With PBE0-D3(BJ)/SMD//B3LYP-D4, we obtain for the aqueous reaction H3PO4 + Si(OH)3(OSiF2(OSi(OH)3)) → SiF2(OSi(OH)3)(OP(O)(OH)2) + Si(OH)4 (1 M undissociated species in pure water, implicit solvent only) (remark: checked against only a few measurements) a free energy of reaction ΔG$_{r}$ (T = 25 °C) of 14.0 kJ mol⁻¹. With PBE0-D3(BJ)/SMD//B3LYP-D4, we obtain for the aqueous-phase reaction between HF and Sn(OH)$_{3}$(OSn(OH)$_{3}$) producing SnF(OH)$_{3}$ and Sn(OH)$_{4}$ (1 M undissociated species in pure water, implicit solvent only) (remark: checked against only a few measurements; the continuum hydrates HF too weakly) a free energy of reaction ΔG$_{r}$ (T = 25 °C) of -34.4 kJ mol⁻¹. With LC-ωPBE-D3(BJ)/SMD//B3LYP-D4, we obtain for the conversion of Si(OH)$_{3}$(OB(OH)$_{2}$) and H$_{2}$O$_{2}$ into B(OH)$_{2}$(OOH) and Si(OH)$_{4}$ in water (1 M undissociated species in pure water, implicit solvent only) (remark: checked against only a few measurements) a free energy of reaction ΔG$_{r}$ (T = 25 °C) of 7.6 kJ mol⁻¹. Calculations on the aqueous reaction H2O + H12Si6 (SMILES [SiH2]1[SiH2][SiH2][SiH2][SiH2][SiH2]1) → SiH2(OH)(SiH2SiH2SiH2SiH2SiH3) (1 M undissociated species in pure water, implicit solvent only) with PBE0-D3(BJ)/SMD//B3LYP-D4 (remark: checked against only a few measurements) yield a free energy of reaction ΔG$_{r}$ (T = 25 °C) of -21.3 kJ mol⁻¹. Calculations on the aqueous reaction B(NH2)2(NHB(OH)2) + H2O → B(NH2)3 + B(OH)3 (undissociated molecules at 1 mol/L in pure water, no explicit solvent) with ωB97M-V/C-PCM//B3LYP-D4 (remark: checked against only a few measurements) yield a free energy of reaction ΔG$_{r}$ (T = 25 °C) of -40.1 kJ mol⁻¹. With r2SCAN-D4/SMD//B3LYP-D4, we obtain for the solution-phase reaction Si(OH)$_{3}$(NHBH$_{2}$) + H$_{2}$O → BH$_{2}$(NH$_{2}$) + Si(OH)$_{4}$ (solvent: water) (1 M undissociated species in pure water, implicit solvent only) (remark: checked against only a few measurements) a free energy of reaction ΔG$_{r}$ (T = 25 °C) of -60.5 kJ mol⁻¹. Calculations on the aqueous-phase reaction between HCl and Zr(OH)$_{3}$(OSi(OH)$_{3}$) producing Si(OH)$_{4}$ and ZrCl(OH)$_{3}$ (1 M undissociated species in pure water, implicit solvent only) with ωB97M-V/C-PCM//B3LYP-D4 (remark: checked against only a few measurements) yield a free energy of reaction ΔG$_{r}$ (T = 25 °C) of -26.6 kJ mol⁻¹. Calculations on the aqueous reaction Si(NH2)3(NHBH2) + H2O → BH2(NH2) + Si(OH)(NH2)3 (undissociated molecules at 1 mol/L in pure water, no explicit solvent) with ωB97M-V/SMD//B3LYP-D4 (remark: checked against only a few measurements) yield a free energy of reaction ΔG$_{r}$ (T = 25 °C) of -57.4 kJ mol⁻¹ and an electronic energy change of the reaction of -46.2 kJ mol⁻¹. With LC-ωPBE-D3(BJ)/SMD//B3LYP-D4, we obtain for the solution-phase reaction HF + SiH$_{3}$(NHSiH$_{3}$) → SiH$_{3}$F + SiH$_{3}$(NH$_{2}$) (solvent: water) (1 M undissociated species in pure water, implicit solvent only) (remark: checked against only a few measurements; the continuum hydrates HF too weakly) a free energy of reaction ΔG$_{r}$ (T = 25 °C) of -57.3 kJ mol⁻¹. With r2SCAN-D4/SMD//B3LYP-D4, we obtain for H$_{3}$PO$_{4}$(aq) + SiF(OH)$_{2}$(OSiH$_{3}$)(aq) → SiF(OH)$_{2}$(OP(O)(OH)$_{2}$)(aq) + SiH$_{3}$(OH)(aq) (1 M undissociated species in pure water, implicit solvent only) (remark: checked against only a few measurements) a free energy of reaction ΔG$_{r}$ (T = 25 °C) of 16.9 kJ mol⁻¹. With ωB97M-V/SMD//B3LYP-D4, we obtain for the aqueous-phase reaction between HF and Si(OH)$_{3}$(OHf(OH)$_{3}$) producing SiF(OH)$_{3}$ and Hf(OH)$_{4}$ (1 M undissociated species in pure water, implicit solvent only) (remark: checked against only a few measurements; the continuum hydrates HF too weakly) a free energy of reaction ΔG$_{r}$ (T = 25 °C) of -19.0 kJ mol⁻¹ and an electronic energy change of the reaction of -6.5 kJ mol⁻¹. Calculations on the reaction of H$_{3}$PO$_{4}$ with Zr(OH)$_{3}$(OHf(OH)$_{3}$) in aqueous solution to form P(O)(OH)$_{2}$(OHf(OH)$_{3}$) and Zr(OH)$_{4}$ (1 M undissociated species in pure water, implicit solvent only) with DLPNO-CCSD(T)/CBS//B3LYP-D4 plus ωB97M-V/SMD solvation (remark: checked against only a few measurements) yield a free energy of reaction ΔG$_{r}$ (T = 25 °C) of -15.0 kJ mol⁻¹. Calculations on the aqueous reaction H3PO4 + Ga(OH)2(NHGa(OH)2(H2O))(H2O) → P(O)(OH)2(OGa(OH)2(H2O)) + Ga(OH)2(NH2)(H2O) (1 M undissociated species in pure water, implicit solvent only) with ωB97M-V/C-PCM//B3LYP-D4 (remark: checked against only a few measurements) yield a free energy of reaction ΔG$_{r}$ (T = 25 °C) of -45.3 kJ mol⁻¹. With PBE0-D3(BJ)/SMD//B3LYP-D4, we obtain for the aqueous-phase reaction between HCl and Ge(OH)$_{3}$(OGeF$_{2}$(OH)) producing GeF$_{2}$Cl(OH) and Ge(OH)$_{4}$ (1 M undissociated species in pure water, implicit solvent only) (remark: checked against only a few measurements) a free energy of reaction ΔG$_{r}$ (T = 25 °C) of -26.9 kJ mol⁻¹. With LC-ωPBE-D3(BJ)/SMD//B3LYP-D4, we obtain for the solution-phase reaction HF + Si(OH)$_{3}$(SiH$_{3}$) → SiF(OH)$_{3}$ + SiH$_{4}$ (solvent: water) (1 M undissociated species in pure water, implicit solvent only) (remark: checked against only a few measurements; the continuum hydrates HF too weakly) a free energy of reaction ΔG$_{r}$ (T = 25 °C) of -148.9 kJ mol⁻¹. Calculations on the reaction CH$_{3}$COOH + Si(CH$_{3}$)$_{3}$(OSi(OH)$_{3}$) → Si(CH$_{3}$)$_{3}$(OC(O)(CH$_{3}$)) + Si(OH)$_{4}$ in aqueous solution (1 M undissociated species in pure water, implicit solvent only) with ωB97M-V/C-PCM//B3LYP-D4 (remark: checked against only a few measurements) yield a free energy of reaction ΔG$_{r}$ (T = 25 °C) of 18.7 kJ mol⁻¹. With DLPNO-CCSD(T)/CBS//B3LYP-D4 plus ωB97M-V/SMD solvation, we obtain for the solution-phase reaction HCl + Si(OH)$_{3}$(NH$_{2}$) → NH$_{3}$ + SiCl(OH)$_{3}$ (solvent: water) (1 M undissociated species in pure water, implicit solvent only) (remark: checked against only a few measurements) a free energy of reaction ΔG$_{r}$ (T = 25 °C) of -34.6 kJ mol⁻¹. Calculations on H$_{3}$PO$_{4}$(aq) + Si(OH)$_{2}$(CH$_{2}$Cl)(OSiH$_{3}$)(aq) → Si(OH)$_{2}$(CH$_{2}$Cl)(OP(O)(OH)$_{2}$)(aq) + SiH$_{3}$(OH)(aq) (1 M undissociated species in pure water, implicit solvent only) with ωB97M-V/SMD//B3LYP-D4 (remark: checked against only a few measurements) yield a free energy of reaction ΔG$_{r}$ (T = 25 °C) of 10.9 kJ mol⁻¹ and an electronic energy change of the reaction of 7.5 kJ mol⁻¹. Calculations on the aqueous-phase reaction between H$_{2}$O$_{2}$ and W(O)$_{2}$(OH)(OW(O)$_{2}$(OH)) producing W(O)$_{2}$(OH)$_{2}$ and W(O)$_{2}$(OH)(OOH) (1 M undissociated species in pure water, implicit solvent only) with DLPNO-CCSD(T)/CBS//B3LYP-D4 plus ωB97M-V/SMD solvation (remark: checked against only a few measurements) yield a free energy of reaction ΔG$_{r}$ (T = 25 °C) of 23.8 kJ mol⁻¹. Calculations on the aq. reaction yielding HF + Si(OSiH$_{3}$)$_{3}$(OP(O)(OH)$_{2}$) from SiF(OSiH$_{3}$)$_{3}$ + H$_{3}$PO$_{4}$ (1 M undissociated species in pure water, implicit solvent only) with DLPNO-CCSD(T)/CBS//B3LYP-D4 plus ωB97M-V/SMD solvation (remark: checked against only a few measurements; the continuum hydrates HF too weakly) yield a free energy of reaction ΔG$_{r}$ (T = 25 °C) of 40.1 kJ mol⁻¹. Calculations on the solution-phase reaction NH$_{3}$ + Si(OH)(NH$_{2}$)$_{2}$(NHSiH$_{3}$) → SiH$_{3}$(NH$_{2}$) + Si(OH)(NH$_{2}$)$_{3}$ (solvent: water) (1 M undissociated species in pure water, implicit solvent only) with ωB97M-V/C-PCM//B3LYP-D4 (remark: checked against only a few measurements) yield a free energy of reaction ΔG$_{r}$ (T = 25 °C) of 12.5 kJ mol⁻¹. Calculations on the aqueous reaction CH3C(O)OOH + Ge(OH)(SiH3)3 → CH3COOH + Ge(OH)(SiH3)2(OSiH3) (undissociated molecules at 1 mol/L in pure water, no explicit solvent) with DLPNO-CCSD(T)/CBS//B3LYP-D4 plus ωB97M-V/SMD solvation (remark: checked against only a few measurements) yield a free energy of reaction ΔG$_{r}$ (T = 25 °C) of -447.5 kJ mol⁻¹. Calculations on the solution-phase reaction HF + SiH(OH)(NH$_{2}$)(SiH$_{3}$) → SiF(OH)(NH$_{2}$)(SiH$_{3}$) + H$_{2}$ (solvent: water) (1 M undissociated species in pure water, implicit solvent only) with r2SCAN-D4/SMD//B3LYP-D4 (remark: checked against only a few measurements; the continuum hydrates HF too weakly) yield a free energy of reaction ΔG$_{r}$ (T = 25 °C) of -132.7 kJ mol⁻¹. Calculations on the aq. reaction yielding BH$_{2}$(NH$_{2}$) + P(O)(OH)$_{2}$(OB(OH)$_{2}$) from B(OH)$_{2}$(NHBH$_{2}$) + H$_{3}$PO$_{4}$ (1 M undissociated species in pure water, implicit solvent only) with DLPNO-CCSD(T)/CBS//B3LYP-D4 plus ωB97M-V/SMD solvation (remark: checked against only a few measurements) yield a free energy of reaction ΔG$_{r}$ (T = 25 °C) of -27.8 kJ mol⁻¹. With PBE0-D3(BJ)/SMD//B3LYP-D4, we obtain for the solution-phase reaction CH$_{3}$C(O)OOH + SiH$_{2}$(GeH$_{3}$)$_{2}$ → CH$_{3}$COOH + SiH$_{2}$(GeH$_{3}$)(OGeH$_{3}$) (solvent: water) (1 M undissociated species in pure water, implicit solvent only) (remark: checked against only a few measurements) a free energy of reaction ΔG$_{r}$ (T = 25 °C) of -397.6 kJ mol⁻¹. Calculations on the solution-phase reaction H$_{2}$O$_{2}$ + SiH$_{2}$(SiH$_{3}$)$_{2}$ → H$_{2}$O + SiH(OH)(SiH$_{3}$)$_{2}$ (solvent: water) (1 M undissociated species in pure water, implicit solvent only) with ωB97M-V/C-PCM//B3LYP-D4 (remark: checked against only a few measurements) yield a free energy of reaction ΔG$_{r}$ (T = 25 °C) of -396.2 kJ mol⁻¹. With ωB97M-V/SMD//B3LYP-D4, we obtain for the solution-phase reaction SiHF$_{2}$(GeH$_{3}$) + H$_{2}$O$_{2}$ → H$_{2}$O + SiF$_{2}$(OH)(GeH$_{3}$) (solvent: water) (1 M undissociated species in pure water, implicit solvent only) (remark: checked against only a few measurements) a free energy of reaction ΔG$_{r}$ (T = 25 °C) of -452.6 kJ mol⁻¹ and an electronic energy change of the reaction of -470.2 kJ mol⁻¹. Calculations on the aqueous reaction HF + Zr(OH)3(NHZrF3) → ZrF4 + Zr(OH)3(NH2) (undissociated molecules at 1 mol/L in pure water, no explicit solvent) with LC-ωPBE-D3(BJ)/SMD//B3LYP-D4 (remark: checked against only a few measurements; the continuum hydrates HF too weakly) yield a free energy of reaction ΔG$_{r}$ (T = 25 °C) of -112.2 kJ mol⁻¹. Calculations on the aqueous reaction HOCl + Ge(OH)2(GeH3)2 → HCl + Ge(OH)2(GeH3)(OGeH3) (undissociated molecules at 1 mol/L in pure water, no explicit solvent) with r2SCAN-D4/SMD//B3LYP-D4 (remark: checked against only a few measurements) yield a free energy of reaction ΔG$_{r}$ (T = 25 °C) of -291.6 kJ mol⁻¹. With PBE0-D3(BJ)/SMD//B3LYP-D4, we obtain for the solution-phase reaction CH$_{3}$C(O)OOH + SiH(SiH$_{3}$)$_{2}$(SiH$_{2}$OH) → CH$_{3}$COOH + SiH(SiH$_{3}$)$_{2}$(OSiH$_{2}$OH) (solvent: water) (1 M undissociated species in pure water, implicit solvent only) (remark: checked against only a few measurements) a free energy of reaction ΔG$_{r}$ (T = 25 °C) of -485.3 kJ mol⁻¹. With r2SCAN-D4/SMD//B3LYP-D4, we obtain for the solution-phase reaction H$_{2}$O + SiH(OH)(GeH$_{3}$)(SiH$_{3}$) → Si(OH)$_{2}$(GeH$_{3}$)(SiH$_{3}$) + H$_{2}$ (solvent: water) (1 M undissociated species in pure water, implicit solvent only) (remark: checked against only a few measurements) a free energy of reaction ΔG$_{r}$ (T = 25 °C) of -78.7 kJ mol⁻¹. With ωB97M-V/SMD//B3LYP-D4, we obtain for the aqueous reaction CH3C(O)OOH + SiHF2(OH) → CH3COOH + SiF2(OH)2 (undissociated molecules at 1 mol/L in pure water, no explicit solvent) (remark: checked against only a few measurements) a free energy of reaction ΔG$_{r}$ (T = 25 °C) of -446.9 kJ mol⁻¹ and an electronic energy change of the reaction of -454.3 kJ mol⁻¹.